r²SCAN+rVV10 run on β-Si3N4(0001) with 6.0 F and 6.0 NH per nm², surface Si atom (bonded to 3 N, and to O of the adsorbate; 1.2 Å below the adsorbate-free surface's top heavy atom) beside reacted Hf(OMe)4 (turned into C4H12FHfO4 (with F from the slab, on Si)), coverage 0.67 per nm² (remark: other products may be lower) finished: minimum Si–N bond length = 1.70 Å, largest bonded Si–N distance = 1.73 Å, bond length between surface Si and adsorbate O = 1.67 Å
HSE06 run on AlAs (aluminum arsenide), interstitial Ru atom (remark: a lower state may be missing; less sure for a partly filled d or f shell; this method missed its lab check) finished: (2+/+) double donor level above the valence band = 0.47 eV, (2+/+) double donor level below the conduction band = 1.62 eV, (+/0) donor level above the valence band = 0.98 eV, (+/0) donor level below the conduction band = 1.11 eV
HSE06 run on polar orthorhombic ZrO2 (space group 29) with cation-site Mn at 6.25% and compensating O vacancies on 3.12% of the O sublattice, stress-free, one Zr30Mn2O62 SQS, monodomain, 1 = long axis, 3 = polarization direction with fluorite as the nonpolar reference (remark: not checked against measurements) finished: elastic stiffness coefficient c11 (Voigt notation) = 319 GPa, elastic stiffness coefficient c22 (Voigt notation) = 370 GPa, elastic stiffness coefficient c33 (Voigt notation) = 378 GPa, elastic stiffness coefficient c23 (Voigt notation) = 126 GPa, elastic stiffness coefficient c13 (Voigt notation) = 97 GPa, elastic stiffness coefficient c12 (Voigt notation) = 123 GPa
r²SCAN+rVV10 run on α-cristobalite SiO2(101) with 4.9 NH2/nm², reaction N-H* + Zr(NMe2)4 → N-Zr(NMe2)3* + HNMe2 (first ligand exchange), 1.63 nm² supercell (remark: the surface is metastable, as it has a lower form) finished: new Zr-N bond length in the product = 2.07 Å